First-principles data

Li3As (P63/mmc); r2SCAN; root-mean-square displacement of Li along one axis at 0 K: 0.096 Å; root-mean-square displacement of As along one axis at 0 K: 0.044 Å
BaO3 (Aea2); r2SCAN; root-mean-square displacement of Ba along one axis at 0 K: 0.040 Å; root-mean-square displacement of O along one axis at 0 K: 0.070 Å
U2RhC2 (I4/mmm); r2SCAN; root-mean-square displacement of U along one axis at 0 K: 0.027 Å; root-mean-square displacement of Rh along one axis at 0 K: 0.040 Å; root-mean-square displacement of C along one axis at 0 K: 0.061 Å
ZnMn2O4 (I41/amd); r2SCAN+U; root-mean-square displacement of Zn along one axis at 0 K: 0.041 Å; root-mean-square displacement of Mn along one axis at 0 K: 0.038 Å; root-mean-square displacement of O along one axis at 0 K: 0.053 Å